Computed values

Zn₂Mg₄As₃N₉ (Cmc2₁, orthorhombic), Al substituting for Mg (Al(Mg)) | the study of a defect in HSE06 (with r²SCAN's lattice and size correction) | HSE06 depth of the Al donor level below the CBM: 0.21 eV | HSE06 acceptor ionisation energy of the defect, measured from the top of the valence band: 3.50 eV | deepest defect level from the nearest band edge (HSE06): 0.21 eV